rev-vdW-DF2 run on PtF6/Pt(111) adsorption system finished: shortest interfacial F–Pt bond, adsorbate F to surface Pt = 2.14 angstrom, maximum Pt-F bond length within the adsorbate = 2.02 angstrom